[HSE06 on r2SCAN geometries] a-InGaZnO4 (cooling rate 3 K/ps), Zn atom (bonded to 4 O; 3.43 Å from the defect) at an O vacancy (charge +2; the missing O was bonded to 2 In and 1 Ga; nearest metals In at 2.5 Å, In at 2.6 Å, Ga at 2.6 Å, Ga at 3.2 Å and Zn at 3.2 Å) (remark: such values missed their lab check; a learned potential made the glass; the sign means little, as η is near 1): nuclear quadrupole coupling constant C_Q of ⁶⁷Zn = 21.4 MHz